- ZrBi2SrO6 (R-3, rhombohedral), same cell size and shape as CaBi2ZrO6: GGA-PBEsol (remark: without LO-TO splitting) highest zone-center phonon 680 cm-1
- Sr2Au4ZnAgAl4 (C2/m), at 0.5 GPa: GGA-PBEsol (remark: without LO-TO splitting) highest zone-center phonon 306 cm-1
- HfZr2S6 (P-31m): rVV10 (remark: without LO-TO splitting) highest zone-center phonon 315 cm-1
- HfTiSe2Te2 (P3m1), -2% biaxial strain in the (0001) plane: rVV10 (remark: without LO-TO splitting) highest zone-center phonon 278 cm-1
- SbSBr (C2/m, monoclinic), at 4 GPa: HSE06+D3 (remark: without LO-TO splitting) highest zone-center phonon 339 cm-1
- ZnNbSc2 (P4/mmm, tetragonal): r²SCAN (remark: without LO-TO splitting) highest zone-center phonon 224 cm-1
- SrMgSb (I4/mmm), at 2 GPa: SevenNet-0+D3(BJ) (machine-learned potential) (remark: without LO-TO splitting) highest zone-center phonon 192 cm-1
- hexagonal TaB2, uniaxial strain ∥ [11-20]: -3%, transverse dimensions constant: PET-MAD-S 1.6 (machine-learned potential) (remark: without LO-TO splitting) highest zone-center phonon 916 cm-1
- Al4Ni2TaTi (Pmm2, orthorhombic): HSE (remark: without LO-TO splitting) highest zone-center phonon 371 cm-1
- Ca5SrAs3At3 (Cm, monoclinic), at 6 GPa: r²SCAN (remark: without LO-TO splitting) highest zone-center phonon 252 cm-1
- HfIrAuSn (I-4m2): GGA-PBEsol (remark: without LO-TO splitting) highest zone-center phonon 157 cm-1
- Ti2HfS6 (P-31m, trigonal), (0001) biaxial strain, ε = -1.5%: r2SCAN+D3(BJ) (remark: without LO-TO splitting) highest zone-center phonon 371 cm-1